Calculated properties

[DFT-HSE06] B8 BaO, (11-20) surface, 7.5-Å-thick slab: E_vac − E_CBM = 0.6 eV; vs measured: BaO (Fm-3m): electron affinity 1.3 eV
[vdW-DF] ordered Mg0.5Hg0.5S (Pmc2_1), (0 1 0) surface, 14.0-Å-thick slab: E_vac − E_CBM = 4.2 eV
[DFT-HSE06] Zn2BaSb2 (P-3m1), (11-20) surface, 9.1-Å-thick slab: E_vac − E_CBM = 2.6 eV
[DFT-r2SCAN] MoCu2Se4 (I-42m), sheet, 2L: E_vac − E_CBM = 4.4 eV
[r2SCAN+rVV10] ordered Sc0.5Al0.5N (P4/nmm), (1 0 1) surface, 11.5-Å-thick slab: E_vac − E_CBM = 2.8 eV
[HSE12s] GaIn2P2Sb (Cm), (0 1 0) surface, 4.2-Å-thick slab: E_vac − E_CBM = 3.4 eV
[DFT (LDA)] CaH2F4 (Fddd), (0 1 0) surface, 12.6-Å-thick slab: E_vac − E_CBM = 1.9 eV
[DFT-HSE06] TlKSe2 (I4/mcm), (1 0 1) surface, 13.2-Å-thick slab: E_vac − E_CBM = 3.4 eV